Calculated properties

HfMoWO8 (P3m1); SevenNet-l3i5+D3(BJ) (machine-learned potential) (remark: doubtful: the cell and its end members may not have kept one structure); energy relative to the composition-weighted average of HfW2O8 and HfMo2O8 in their P-3m1 forms: 0.855 meV per atom